[DFT-LDA] trigonal MgSSeZn in No. 156, (11-20) face, 6.0 Å thin film: calculated band-gap energy = 2.49 eV
[HSE06 hybrid DFT] monoclinic AlO4P in No. 4, (001) face, 9.0 Å thin film: calculated band-gap energy = 5.38 eV [observed: bulk AlO4P (phase not stated): optical gap = 8.1 eV]
[HSE06 hybrid DFT] In2GaAs3 in I-4m2, (100) surface, 6.3 Å film: calculated band-gap energy = 0.81 eV
[HSE06 hybrid DFT] trigonal Al3AsP2 in No. 156: calculated band-gap energy = 2.08 eV